First-principles data

Compound  Case  Theory  Remark  Transition level above valence band of amorphous InGaZnO4 (+2/+1) [eV]
NH-decorated oxygen vacancy close to the a-SiO2/a-InGaZnO4 interface in model 2  within non-crystalline InGaZnO4, 2.3 Å from interface no. 1  HISS  one site in one model; a metastable level in HSE06; the glass itself may hold the carrier; the passivant doesn't stay bonded at the defect; includes a wider rearrangement of the stack; the same calculation in HSE06 missed its lab check  2.64